First-principles data

1. rock-salt InAs (Fm-3m), Si substituting for In, 1 in 16: r2SCAN meta-GGA unit-cell edge length a 5.665 Å, mean dopant-site bond length (CN = 6) 2.590 Å, relative change in volume per atom -1.095 %
2. La4GeBiTe2 (#10): GGA-PBEsol unit-cell edge length a 7.818 Å, b lattice parameter 4.513 Å, c-axis length 7.864 Å
3. AuCu7Sn8 (#10): r2SCAN meta-GGA unit-cell edge length a 5.082 Å, b lattice parameter 8.373 Å, c-axis length 7.210 Å
4. CdHg3STe3 (#25): r2SCAN meta-GGA unit-cell edge length a 4.526 Å, b lattice parameter 9.083 Å, c-axis length 6.392 Å, mass density 7.136 g/cm^3, average distance from each atom to its closest neighbor 2.714 Å, mean separation ⟨d⟩ between mercury and its 4 closest neighbors 2.796 Å
5. Zr2Ru3In (#123), Au substitutional on Ru (next to 6 Ru and 8 Zr), on 1 of 12 sublattice sites: r2SCAN meta-GGA unit-cell edge length a 3.281 Å, c-axis length 9.618 Å, mean dopant-site bond length (CN = 14) 3.046 Å, relative change in volume per atom 1.352 %
6. MnPt14Pd (P4/mmm): r2SCAN meta-GGA unit-cell edge length a 5.540 Å, c-axis length 7.919 Å
7. Nb2Cr3Si (#194): r2SCAN meta-GGA unit-cell edge length a 4.831 Å, c-axis length 8.121 Å
8. GaAl3As4 (#156): r2SCAN meta-GGA unit-cell edge length a 4.004 Å, c-axis length 13.17 Å
9. sodium manganese orthosilicate (#7), Li substitutional on Na (site 1 of 2), on 1 of 8 sublattice sites: r2SCAN meta-GGA unit-cell edge length a 5.279 Å, b lattice parameter 5.635 Å, c-axis length 8.629 Å, mean dopant-site bond length (CN = 4) 2.115 Å, relative change in volume per atom -2.147 %
10. Zr3PtN (#63): r2SCAN meta-GGA unit-cell edge length a 3.362 Å, b lattice parameter 11.42 Å, c-axis length 8.919 Å
11. HfAu5Zn4 (#123): r2SCAN meta-GGA (remark: doubtful: the k-mesh, or the interpolation on it, may be too coarse) unit-cell edge length a 3.155 Å, c-axis length 16.40 Å
12. PtNi2Cu3 (#8): GGA-PBEsol unit-cell edge length a 10.82 Å, b lattice parameter 2.604 Å, c-axis length 5.128 Å
13. CaPtP (#187): r2SCAN meta-GGA unit-cell edge length a 4.035 Å, c-axis length 4.244 Å
14. La4PdNi (#124): GGA-PBEsol unit-cell edge length a 7.064 Å, c-axis length 6.374 Å
15. IrAl3 (#194), Hf substitutional on Ir, doped with 25% hafnium: r2SCAN meta-GGA unit-cell edge length a 4.265 Å, c-axis length 8.220 Å, mean dopant-site bond length (CN = 11) 2.914 Å, relative change in volume per atom 5.876 %
16. WPd4 (#166): r2SCAN meta-GGA unit-cell edge length a 2.774 Å, c-axis length 33.88 Å
17. Rb2Cu2ZrS4 (#2), Ba substitutional on Rb, on 1 of 6 sublattice sites: r2SCAN meta-GGA unit-cell edge length a 3.825 Å, b lattice parameter 7.314 Å, c-axis length 7.624 Å, mean dopant-site bond length (CN = 13) 3.469 Å, relative change in volume per atom -1.285 %
18. Ca2ZrSnN4 (P2/m), In substituting for Ca (site 2 of 2), 1 in 8: r2SCAN meta-GGA unit-cell edge length a 5.743 Å, b lattice parameter 3.294 Å, c-axis length 5.898 Å, mean dopant-site bond length (CN = 6) 2.410 Å, relative change in volume per atom -0.756 %
19. Au2InSn, (100)-cut slab, film thickness ca. 8 Å, Miller–Bravais indices {11-20} in the underlying hexagonal lattice: GGA-PBEsol unit-cell edge length a 5.589 Å, b lattice parameter 7.387 Å, average distance from each atom to its closest neighbor 2.778 Å, thickness t measured between outermost atomic centres 6.651 Å
20. In3GaP4 (#160), Pb substitutional on In (site 2 of 6), on 1 of 18 sublattice sites: r2SCAN meta-GGA unit-cell edge length a 4.106 Å, c-axis length 80.96 Å, mean dopant-site bond length (CN = 4) 2.688 Å, relative change in volume per atom 1.034 %
21. lead palladium oxide (#74), Ni substitutional on Pd, on 1 of 8 sublattice sites: r2SCAN meta-GGA unit-cell edge length a 5.433 Å, b lattice parameter 9.392 Å, c-axis length 4.697 Å, mean dopant-site bond length (CN = 4) 1.888 Å, relative change in volume per atom -1.586 %
22. TiVAl2, (100)-cut slab, thickness ≈ 8 Å, indexed as {110} in the underlying tetragonal cell: GGA-PBEsol unit-cell edge length a 3.853 Å, b lattice parameter 7.970 Å, average distance from each atom to its closest neighbor 2.657 Å, thickness t measured between outermost atomic centres 5.842 Å
23. ZrNiCuAl (#164), Ga substitutional on Al (next to 6 Ni), on 1 of 8 sublattice sites: r2SCAN meta-GGA unit-cell edge length a 4.138 Å, c-axis length 8.025 Å, mean dopant-site bond length (CN = 6) 2.489 Å, relative change in volume per atom -0.080 %
24. TiRu2Ni2Al3 (Cm): r2SCAN meta-GGA unit-cell edge length a 5.755 Å, b lattice parameter 11.88 Å, c-axis length 3.021 Å
25. Sr2PtNSb (#123), Y substitutional on Sr, on 1 of 12 sublattice sites: r2SCAN meta-GGA unit-cell edge length a 5.648 Å, c-axis length 3.785 Å, mean dopant-site bond length (CN = 2) 2.575 Å, relative change in volume per atom -1.905 %
26. Ti10Al3Sb3 (P-62m), As substituting for Sb, 1 in 6: r2SCAN meta-GGA unit-cell edge length a 7.828 Å, c-axis length 5.288 Å, mean dopant-site bond length (CN = 11) 2.780 Å, relative change in volume per atom -1.418 %
27. Pt5Ge (#12): r2SCAN meta-GGA unit-cell edge length a 5.574 Å, b lattice parameter 7.633 Å, c-axis length 8.697 Å
28. Mg5AgSn4 (#123): r2SCAN meta-GGA unit-cell edge length a 3.357 Å, c-axis length 19.90 Å
29. InTaO4 (Pnc2): r2SCAN meta-GGA unit-cell edge length a 5.237 Å, b lattice parameter 4.804 Å, c-axis length 5.774 Å
30. EuAg5 (#191), Hf substitutional on Eu, on 1 of 6 sublattice sites: GGA-PBEsol unit-cell edge length a 5.508 Å, c-axis length 4.595 Å, mean dopant-site bond length (CN = 18) 3.443 Å, relative change in volume per atom -1.163 %
31. In6PAs5 (#146), Sn substitutional on As (site 2 of 3), on 1 of 20 sublattice sites: r2SCAN meta-GGA unit-cell edge length a 7.443 Å, c-axis length 21.20 Å, mean dopant-site bond length (CN = 4) 2.745 Å, relative change in volume per atom 0.953 %
32. CuAuSn (#139): r2SCAN meta-GGA unit-cell edge length a 4.120 Å, c-axis length 12.79 Å, mass density 11.60 g/cm^3, average distance from each atom to its closest neighbor 2.685 Å, shortest interatomic distance 2.655 Å